Computed values

Calculations on the neutral La self-interstitial (La_i) in La2AgBi (P4/mmm, no. 123) (32-atom simulation cell) with HSEsol yield a near-Fermi-level density of states (DOS, window half-width ≈ 0.4 eV) of 0.722 states/eV per atom. Calculations on a Ge-on-Al substitution (Ge_Al) (10-fold site) in PdAl2 (Pnma, no. 62) (on 1 of 16 sublattice sites) with rev-vdW-DF2 (remark: doubtful: it includes the strain energy of another functional's geometry) yield a substitution energy of 0.75 eV. Calculations on a neutral Sb antisite on the Ga site (Sb_Ga) in Ga2AlPSb2 (I-4m2, no. 119) (30-atom simulation cell) with DD-PBE0 yield a calculated widest band gap in the vicinity of the Fermi level of 0.680 eV and a calculated ε(lowest unoccupied) − ε(highest occupied) of 0.680 eV. Calculations on a neutral Ni-site vacancy (V_Ni) (next to 4 In and 8 Ni) in TaNi6In (P4/mmm, no. 123) (32-atom simulation cell) with DFT (r2SCAN) (remark: doubtful: the average over energy may be far from the value at the Fermi level itself, and can even change the other way) yield a near-Fermi-level density of states (DOS, window half-width ≈ 0.4 eV) of 0.443 states/eV per atom. With hybrid DFT (HSE06), we obtain for the neutral Sr self-interstitial (Sr_i) in SrHfCu4Al2 (P-6m2, no. 187) (32-atom supercell, elemental reference states) (remark: doubtful: it includes the strain energy of another functional's geometry) an E_f of 2.60 eV. Calculations on Cs2S (Pnma) with HSE03 yield a calculated E_gap of 2.88 eV. Calculations on Si substituting for C in Ti2AlC MAX phase (P63/mmc) (1 in 8) with r²SCAN+SOC yield a near-Fermi-level density of states (DOS, window half-width ≈ 0.4 eV) of 0.402 states/eV per atom. With DFT (r2SCAN), we obtain for HfSc5Rh4In6 (Amm2) a mean atomic volume of 19.7 Å3/atom.